At the r2SCAN level, SrPd3Ga2 (P6/mmm, #191) shows an interband ε2 (0.5 eV) of 42, an interband ε2 (0.75 eV) of 30, an interband ε2 (1 eV) of 29, an interband ε2 (1.25 eV) of 31, an interband ε2 (1.5 eV) of 25 and an interband ε2 (2 eV) of 15.
According to r2SCAN, CuMg2Se3 (P63/mcm, #193) has an interband ε2 (3 eV) of 0.67 and an interband ε2 (5 eV) of 6.8.